Computed values

formula; symmetry; case; method; remark; result; measured
Zr2TaN3; P6_3/mmc, No. 194; -; r2SCAN; -; V/N 11.5 Å³/atom; -
LaRuF7; P2_12_12_1, No. 19; -; r2SCAN+rVV10; -; formation energy per atom -3.07 eV per atom; -
AgZn2GaS4(110) surface; Pmn2_1, No. 31; -; r2SCAN+rVV10; -; ionization energy 6.15 eV; -
Mn2Cu; Fddd, No. 70; -; r2SCAN; -; formation energy per atom -0.02 eV per atom; -
Ba2Fe2O5; Ama2; (100) surface; r2SCAN; -; surface energy per unit area 0.78 J/m²; -
Mn7Se8; C2/m; -; r2SCAN; -; "volumetric mass density 5.56 g/cm3; energy above the convex hull of competing phases 33 meV per atom; cohesive energy 3.71 eV per atom; Fermi-level density of states 0.40 per eV per atom"; -
vanadium monophosphide; I4_1md, No. 109; -; r2SCAN; -; bulk modulus B_0 187 GPa; -
AlNbO3; R-3, No. 148; -; r2SCAN; -; formation energy per atom -2.90 eV per atom; -
nitrogen(IV) oxide; P-1, No. 2; -; rev-vdW-DF2; -; computed band gap 2.03 eV; -
La4Cu3MoO12; P2_1/m, No. 11; -; r2SCAN+U; the magnetic order is undecided; magnetic moment 0.00 μB/atom; -
manganese ditelluride; Pnnm, No. 58; -; r2SCAN; -; "highest magnetic moment on any atom 4.34 μB; μ_0M 0.00 T; magnitude of the spin polarisation P at the Fermi energy 0.00 %; energy of the lowest non-ferromagnetic order relative to the ferromagnetic state -103.6 meV per magnetic atom"; MnTe2 (pyrite, Pa-3): ordered moment 5 μB (for Mn)
Zn2CoMnO4; Pm; -; r2SCAN+U; -; "volumetric mass density 5.24 g/cm3; energy above the convex hull of competing phases 18 meV per atom"; -
Ir2MnGa; R-3m, No. 166; -; r2SCAN; -; bulk modulus B_0 219 GPa; -
NaAgCuAuS2; Pbcm; -; r2SCAN; -; "volumetric mass density 6.40 g/cm3; energy above the convex hull of competing phases 25 meV per atom; cohesive energy 3.35 eV per atom"; -
NiGe6; P-3m1, No. 164; -; r2SCAN; -; "volumetric mass density 5.76 g/cm3; energy above the convex hull of competing phases 48 meV per atom; cohesive energy 4.02 eV per atom; Fermi-level density of states 0.17 per eV per atom"; -
BiFe2SbO6; Cmc21; -; r2SCAN+U; -; computed minimum direct energy gap 2.21 eV; -